- hexagonal Cd3PdY3Ge2 (space group P-62m): r2SCAN meta-GGA ρλ product along the least favorable axis 53.6 ×10⁻¹⁶ Ω m²
- orthorhombic Pt2TiSc (space group Pmma): r2SCAN meta-GGA ρλ product along the least favorable axis 22.8 ×10⁻¹⁶ Ω m²
- orthorhombic CuNi2Ba2N2 (space group Cmce): r2SCAN meta-GGA largest sphere-integrated spin magnetic moment 0.47 μ_B
- orthorhombic MgCs2H4 (space group Pnma): r2SCAN meta-GGA average volume of cesium atoms by Bader partitioning 40.3 Å3, average volume of magnesium atoms by Bader partitioning 7.1 Å3, average volume of hydrogen atoms by Bader partitioning 18.9 Å3
- tetragonal PdRuTi2 (space group P4/mmm): r2SCAN meta-GGA Ti 3d PDOS per atom integrated over occupied states 2.8, mean energy of the filled titanium 3d states measured from the Fermi level -2.54 eV, Ru 4d PDOS per atom integrated over occupied states 7.4, mean energy of the filled ruthenium 4d states measured from the Fermi level -3.00 eV, Pd 4d PDOS per atom integrated over occupied states 9.2, mean energy of the filled palladium 4d states measured from the Fermi level -4.36 eV
- monoclinic La2P3N7 (space group C2/c): r2SCAN meta-GGA me* at 17° from the (100) plane normal 1.1 m₀, electron effective mass perpendicular to that direction 2.1 m₀
- monoclinic Sn2IrCa2 (space group C2/m): r2SCAN meta-GGA atomic volume 25.4 Å³/atom
- Sr2Pd4Ge3Si (space group P-4m2): r2SCAN meta-GGA unscreened free-electron (Drude) plasma energy 5.13 eV, smallest principal Drude plasma energy ħω_p 3.32 eV, lowest bulk plasmon energy 12.71 eV, plasmonic quality factor −ε1/ε2 at 633 nm 1.1, αs (opaque sample) 31 %, VLT (10 nm film) 44 %